First-principles data

crystal, case, method, remark, initial-state N 1s core-level shift relative to the mean line inside amorphous Si3N4 [eV]
amorphous Al2O3 on amorphous Si3N4, model's only N atom bonded to three Al and one Si in the amorphous Si3N4 in a stack, PBEsol on HSE06 geometries, atoms' shifts narrowly missed their lab check; one small model of the interface, -0.02